First-principles data

Formula, Case, Theory, Mean distance from the doped site to its 3 nearest neighbours [Å], Change in volume per atom [%]
alpha-arsenic telluride, "Mn atom occupying a Te lattice site (site 3 of 3), 1 in every 18 substituted", r2SCAN+rVV10, 2.725, -2.613